First-principles data

At the r2SCAN+rVV10 level, a silver(111)/gallium(II) sulfide (0001) stack (remark: this method failed a lab check: work of separation) shows a work of separation of 0.492 J/m².
According to r2SCAN+rVV10, P4/nmm SrTiN2(001) on F-43m CdS(100) has a work of separation of 0.888 J/m², a shortest distance across of 2.23 Å and an interface dipole of -2.24 eV.
According to r2SCAN+rVV10, CoAl(110) on TaN-ended Ta2N(11−21) (ε-Fe2N structure) has a work of separation of 3.99 J/m², a work of adhesion (at most twice the metal's surface energy) of 3.99 J/m², a contact angle of 60.6 degrees and a spacing of 2.15 Å.
At the r2SCAN+rVV10 level, Fm-3m Na2Se(110) on C2/c BiVO4(11-1) shows a work of separation of 0.791 J/m², a shortest distance across of 2.21 Å and an interface dipole of 0.0452 eV.
At the r2SCAN+rVV10 level, the gallium(010)–lithium niobate (11−20) interface (remark: this method failed a lab check: a work of adhesion's change between two substrates) shows a work of separation of 0.770 J/m², a work of adhesion (at most twice the metal's surface energy) of 0.774 J/m² and a contact angle of 114 degrees.
At the r2SCAN+rVV10 level, an AgScO2(11-20)/zinc oxide (10-10) stack, coincidence cell 3 shows a work of separation of 1.97 J/m², a shortest distance across of 1.98 Å and an interface dipole of -1.26 eV.
At the r2SCAN+rVV10 level, a tungsten diselenide (0001)/zinc gallate (111) stack shows a work of separation of 0.762 J/m², a shortest distance across of 2.35 Å and an interface dipole of -0.906 eV.
At the r2SCAN+rVV10 level, a cubic cadmium selenide (111)A/Bi4Te3(10-14) stack shows a work of separation of 0.630 J/m², a shortest distance across of 2.70 Å and an interface dipole of 0.411 eV.
According to r2SCAN+rVV10, a niobium digermanide (10-10)/tetragonal barium titanate (110) stack (remark: this method failed a lab check: work of separation) has a work of separation of 1.63 J/m².
According to r2SCAN+rVV10, Fm-3m PbS(110) on I-42d CuGaS2(110) has a work of separation of 0.629 J/m², a shortest distance across of 2.30 Å and an interface dipole of -1.28 eV.
According to r2SCAN+rVV10, P63/mmc Mg(10-10) on Cmcm ScGe(111) has a work of separation of 1.43 J/m², a shortest distance across of 2.64 Å and a contact potential of -0.530 eV.
At the r2SCAN+rVV10 level, a magnesium sulfide (100)/Ba2ZnBi2(010) stack shows a work of separation of 0.464 J/m², a shortest distance across of 3.09 Å and an interface dipole of 0.659 eV.